tetragonal CaZnSn2 (P4/mmm) by DFT (r2SCAN) → Fermi-level DOS including spin-orbit effects 0.39 per eV per atom
Ti4HgCdN2 (P-6m2) by DFT (r2SCAN) → Fermi-level DOS including spin-orbit effects 0.48 per eV per atom
monoclinic Hf3ZrN2 (C2/m) by DFT (r2SCAN) → Fermi-level DOS including spin-orbit effects 0.74 per eV per atom, E_coh with spin-orbit coupling 6.90 eV atom⁻¹
monoclinic Y2Ir2In3 (C2/m) by DFT (r2SCAN) → Fermi-level DOS including spin-orbit effects 0.46 per eV per atom
monoclinic Sc4PTe2Se (P2/m) by DFT (r2SCAN) → Fermi-level DOS including spin-orbit effects 0.49 per eV per atom
V12Au3Si (Pmmm) by DFT (r2SCAN) → Fermi-level DOS including spin-orbit effects 1.04 per eV per atom
orthorhombic K3Au5In (Imma) by DFT (r2SCAN) → Fermi-level DOS including spin-orbit effects 0.29 per eV per atom
orthorhombic AcMg2Au (Cmcm) by DFT (r2SCAN) → Fermi-level DOS including spin-orbit effects 0.61 per eV per atom